MACE-MPA-0 (machine-learned potential) predicts that TiIrCu2 (No. 129) has a ΔHf of -0.33 eV/atom.
HSE06 predicts that V7Pt (No. 139) has a ΔHf of -0.31 eV/atom.